Computed values

crystal & symmetry & theory & shear modulus (Hill average) [GPa] & Young's modulus (Hill average) [GPa] & elastic constant C11 [GPa] & elastic constant C12 [GPa] & elastic constant C44 [GPa] \\
\hline
K$_3$OI & Pm$\bar{3}$m & PBEsol & 14.25 & 34.89 & 44.05 & 9.59 & 12.55 \\